DFT results

When La2RuAlO6 (I4/m, tetragonal) (ε_biax = +1.5% in the (001) plane, all other strains zero) is calculated with PBE, the electronic density of states near the Fermi level (within about 0.2 eV) is 0.425 states/eV per atom, the DOS spin polarization near E_F is -91.58 % and the largest local magnetic moment (spin contribution) is 0.763 μB. When BAl3N4 (P-43m) is calculated with HSE06, the calculated energy band gap is 4.66 eV. We ran MS2 on TiVW2N2 (C222) and found that its electronic density of states near the Fermi level (within about 0.4 eV) is 0.420 states/eV per atom. We ran MACE-MPA-0 (machine-learned potential) on WNb6 (Fmmm) (+2.4% uniaxial strain along [100]) and found that its strain energy E_s is 6.690 meV per atom and its σ (uniaxial, tension positive) is 4.959 GPa.